Within r2SCAN-D4/SMD//B3LYP-D4 with no outer waters, [Ru(C3H4N2)2(H2O)4]³⁺(aq) + C3H4N2(aq) ⇌ [Ru(C3H4N2)3(H2O)3]³⁺(aq) + H2O (ligand, in any protonation state: imidazole) (remark: the same calculation in ωB97M-V/SMD missed its lab check; the method's mean absolute error on like measurements is 10.1 log units) is found to have a base-10 logarithm of the binding constant K at 25 °C of 10.7.
the aqueous equilibrium [Ga(C2H8N2)2(H2O)2]³⁺ + C2H8N2 ⇌ [Ga(C2H8N2)3]³⁺ + 2 H2O (ligand, in any protonation state: ethylenediamine) was studied in ωB97M-V/C-PCM//B3LYP-D4 with no outer waters (remark: the same calculation in ωB97M-V/SMD missed its lab check), where its base-10 logarithm of the binding constant K at 25 °C equals 17.5.
Within r2SCAN-D4/SMD//B3LYP-D4 with no outer waters, the displacement of one H2O from [Cu(C5H7O2)(H2O)] by C5H7O2⁻ to yield [Cu(C5H7O2)2]⁻ in water (ligand, in any protonation state: acetylacetonate) (remark: the same calculation in ωB97M-V/SMD missed its lab check; the method's mean absolute error on like measurements is 10.1 log units) is found to have a base-10 logarithm of the binding constant K at 25 °C of 7.6.
Within ωB97M-V/SMD//B3LYP-D4 with 12 explicit outer waters, the formation of [Ba(NH3)(H2O)8]²⁺ from [Ba(H2O)9]²⁺ and NH3 in aqueous solution with release of H2O (remark: this method missed its lab check; the method's mean absolute error on like measurements is 2.5 log units) is found to have a base-10 logarithm of the binding constant K at 25 °C of 1.5 and a ΔG°_rxn(25 °C) of -8.4 kJ/mol.
Within r2SCAN-D4/SMD//B3LYP-D4 with 12 explicit outer waters, the aqueous-phase complex formation equilibrium [Rh(H2O)6]³⁺ + C3H3N2⁻ ⇄ [Rh(C3H4N2)(OH)(H2O)4]²⁺ + H2O (ligand, in any protonation state: imidazole) (remark: the same calculation in ωB97M-V/SMD missed its lab check; the method's mean absolute error on like measurements is 2.9 log units) is found to have a base-10 logarithm of the binding constant K at 25 °C of 24.7.
[Co(C3H4N2)(H2O)5]³⁺(aq) + C3H4N2(aq) ⇌ [Co(C3H4N2)2(H2O)4]³⁺(aq) + H2O (ligand, in any protonation state: pyrazole) was studied in PBE0-D3(BJ)/SMD//B3LYP-D4 with no outer waters (remark: the same calculation in ωB97M-V/SMD missed its lab check; the method's mean absolute error on like measurements is 10.0 log units), where its base-10 logarithm of the binding constant K at 25 °C equals 7.9.
Within r2SCAN-D4/SMD//B3LYP-D4 with no outer waters, the formation of [PtI(H2O)3]⁺ from [Pt(H2O)4]²⁺ and I⁻ in water with loss of H2O (remark: the same calculation in ωB97M-V/SMD missed its lab check; the method's mean absolute error on like measurements is 10.1 log units) is found to have a base-10 logarithm of the binding constant K at 25 °C of 16.2.
the aqueous equilibrium [Y(C3H2O4)(H2O)5]⁺ + C3H2O4²⁻ ⇌ [Y(C3H2O4)2(H2O)5]⁻ (ligand, in any protonation state: malonate) was studied in ωB97M-V/SMD//B3LYP-D4 with 12 explicit outer waters (remark: this method missed its lab check; the method's mean absolute error on like measurements is 2.5 log units), where its base-10 logarithm of the binding constant K at 25 °C equals 3.4 and its ΔG°_rxn(25 °C) equals -19.2 kJ/mol.
Within PBE0-D3(BJ)/SMD//B3LYP-D4 with no outer waters, the displacement of one H2O from [Au(C2H3O2)(H2O)] by C2H3O2⁻ to yield [Au(C2H3O2)2]⁻ in water (ligand, in any protonation state: acetate) (remark: the same calculation in ωB97M-V/SMD missed its lab check; the method's mean absolute error on like measurements is 10.0 log units) is found to have a base-10 logarithm of the binding constant K at 25 °C of 7.8.
the aqueous ligand exchange [Ir(H2O)6]³⁺ + C3H2O4²⁻ → [Ir(C3H2O4)(H2O)4]⁺ + 2 H2O (ligand, in any protonation state: malonate) was studied in LC-ωPBE-D3(BJ)/SMD//B3LYP-D4 with no outer waters (remark: the same calculation in ωB97M-V/SMD missed its lab check; the method's mean absolute error on like measurements is 10.4 log units), where its base-10 logarithm of the binding constant K at 25 °C equals 27.3.
the solution equilibrium [Fe(C2H8N2)2(H2O)2]^3+ + C2H8N2 <=> [Fe(C2H8N2)3]^3+ + 2 H2O with water as the solvent (ligand, in any protonation state: ethylenediamine) was studied in r2SCAN-D4/SMD//B3LYP-D4 with no outer waters (remark: the same calculation in ωB97M-V/SMD missed its lab check; the method's mean absolute error on like measurements is 10.1 log units), where its base-10 logarithm of the binding constant K at 25 °C equals 19.2.
Ni(C5H7O2)(H2O)4+ + C5H7O2- = Ni(C5H7O2)2(H2O)2 + 2 H2O (in aqueous solution) (ligand, in any protonation state: acetylacetonate) was studied in PBE0-D3(BJ)/SMD//B3LYP-D4 with no outer waters (remark: the same calculation in ωB97M-V/SMD missed its lab check; the method's mean absolute error on like measurements is 10.0 log units), where its base-10 logarithm of the binding constant K at 25 °C equals 11.4.